Calculated properties

1. Zn2STe (space group R3m), +5.4% shear strain between [0001] and [1-100]: r2SCAN+rVV10 strain energy E<sub>s</sub> 5.431 meV/atom, shear stress 1.383 GPa